GGA-PBEsol run on rhombohedral Sc2VAlO6 (R3), Mn substitutional on vanadium, sublattice concentration 1/4 finished: mean density of states in a window of roughly ±0.4 eV centred on E_F = 0.342 states/eV per atom, spin polarization near the Fermi level = 99.96 %, total spin magnetic moment of the cell = 10 μB, largest single-site spin moment (m_max) = 3.885 μB
r²SCAN run on tetragonal Mg2ScZrAu2Ag2 (P-4m2), Na substitutional on Zr, sublattice concentration 1/4 finished: mean density of states in a window of roughly ±0.4 eV centred on E_F = 0.508 states/eV per atom
LDA run on monoclinic WAs2 (C2/m), Br substitutional on As (6-fold site), sublattice concentration 1/24 finished: mean density of states in a window of roughly ±0.4 eV centred on E_F = 0.470 states/eV per atom
LDA run on orthorhombic Ta2NbMoTe8 (Imm2) finished: mean density of states in a window of roughly ±0.4 eV centred on E_F = 0.666 states/eV per atom
TASK run on tetragonal ZrTiPd (P4/nmm), W substitutional on Zr, sublattice concentration 1/8 finished: mean density of states in a window of roughly ±0.4 eV centred on E_F = 0.691 states/eV per atom
HSE run on CuO (P42/mmc), Te substituting for Cu, 1 in 16 finished: mean density of states in a window of roughly ±0.4 eV centred on E_F = 0.380 states/eV per atom
r2SCAN+SOC run on hexagonal Sc6PtSe2 (P-62m), neutral Pt-on-Sc antisite (4-fold site), supercell size: 27 atoms finished: mean density of states in a window of roughly ±0.4 eV centred on E_F = 0.818 states/eV per atom
rVV10 run on triclinic ZrReSe4 (P-1), neutral Zr-on-Re antisite, supercell size: 36 atoms (remark: doubtful: the cell isn't fully relaxed) finished: mean density of states in a window of roughly ±0.4 eV centred on E_F = 0.424 states/eV per atom